HSE06 run on MgHfZrAg (P4mm), (110) surface, 11.1 Å film (remark: doubtful: it includes the strain energy of another functional's geometry) finished: surface energy per unit area = 1.67 J/m2
r2SCAN run on MoCoP (Pnma), (1 0 0) facet, film 11.5 angstroms in thickness finished: surface energy per unit area = 3.09 J/m2
PET-OMat-S (machine-learned potential) run on Ta₈Nb₃ (C2/m), (0 0 1) facet, film 10.9 angstroms in thickness finished: surface energy per unit area = 2.57 J/m2
r2SCAN+SOC run on HfPdZn4 (P4/mmm), (101) surface, 11.5 Å film (remark: doubtful: it includes the strain energy of another functional's geometry) finished: surface energy per unit area = 1.58 J/m2
r2SCAN run on CaCu2GaGe (Imm2), (010) surface, 12.2 Å film finished: surface energy per unit area = 1.19 J/m2
PET-OMAD-S (machine-learned potential) run on YIr₄Ga₆ (I4̄2m), (0 0 1) facet, film 13.8 angstroms in thickness finished: surface energy per unit area = 1.86 J/m2
vdW-DF3-opt2 run on In2Ga3P5 (I-4m2), (100) surface, 4.0 Å film (remark: doubtful: it includes the strain energy of another functional's geometry) finished: surface energy per unit area = 0.70 J/m2
r2SCAN run on La₂PtSi₂ (C2/m), (0 1 0) facet, film 4.3 angstroms in thickness (remark: doubtful: it includes the strain energy of another functional's geometry) finished: surface energy per unit area = 1.24 J/m2
r2SCAN+SOC run on CdSn₂Te₃ (I4/mmm), (1 0 0) facet, film 8.8 angstroms in thickness (remark: doubtful: it includes the strain energy of another functional's geometry) finished: surface energy per unit area = 0.17 J/m2
mBEEF run on UGe3 (Pm-3m), (111) surface, 7.2 Å film (remark: doubtful: it includes the strain energy of another functional's geometry) finished: surface energy per unit area = 1.31 J/m2
PET-OMat-S (machine-learned potential) run on FeCoNi3 (R3m), (11-20) surface, 4.9 Å film finished: surface energy per unit area = 2.40 J/m2
PBEsol run on Mg₅AgSn₄ (P4/mmm), (1 1 0) facet, film 7.0 angstroms in thickness finished: surface energy per unit area = 0.63 J/m2
PET-OMat-S (machine-learned potential) run on AgCuSnTe₃ (P2₁/m), (0 1 0) facet, film 8.6 angstroms in thickness finished: surface energy per unit area = 0.23 J/m2
r2SCAN run on Bi₂AsTe (R3̄m), (101̄0) facet, film 3.9 angstroms in thickness finished: surface energy per unit area = 0.36 J/m2
PBEsol run on In2Sn7 (P-31m), (10-10) surface, 9.9 Å film (remark: doubtful: the cells may differ in a second way, such as a distortion that only some of them made, so their differences needn't come from the stated change) finished: surface energy per unit area = 0.48 J/m2
r2SCAN run on Mo₄Rh₅Zn (P4/mmm), (1 1 0) facet, film 5.8 angstroms in thickness finished: surface energy per unit area = 2.88 J/m2
LDA run on Ga₅N₂P₂As (Imm2), (1 0 0) facet, film 3.6 angstroms in thickness (remark: doubtful: it includes the strain energy of another functional's geometry) finished: surface energy per unit area = 0.76 J/m2
HSE06 run on YWO₄ (C2/c), (0 1 0) facet, film 16.4 angstroms in thickness (remark: doubtful: it includes the strain energy of another functional's geometry) finished: surface energy per unit area = 0.58 J/m2
PBEsol run on BaCuGa₂ (Cmcm), (0 0 1) facet, film 7.1 angstroms in thickness finished: surface energy per unit area = 0.96 J/m2
HISS run on NbVSb₄ (Cm), (0 1 0) facet, film 3.6 angstroms in thickness (remark: doubtful: it includes the strain energy of another functional's geometry) finished: surface energy per unit area = 0.75 J/m2
PET-OMat-S (machine-learned potential) run on L12 NbRh₃, (3 1 1) facet, film 7.0 angstroms in thickness finished: surface energy per unit area = 2.57 J/m2
HSE06 run on CuAl4 (R-3m), (11-20) surface, 11.2 Å film (remark: doubtful: it includes the strain energy of another functional's geometry) finished: surface energy per unit area = 1.04 J/m2
MS-PBEl run on AlGeO₃ (P3̄1m), (101̄0) facet, film 16.8 angstroms in thickness (remark: doubtful: it includes the strain energy of another functional's geometry) finished: surface energy per unit area = 1.25 J/m2
r2SCAN run on Mg₃S₂Se (Immm), (1 0 0) facet, film 7.4 angstroms in thickness finished: surface energy per unit area = 0.88 J/m2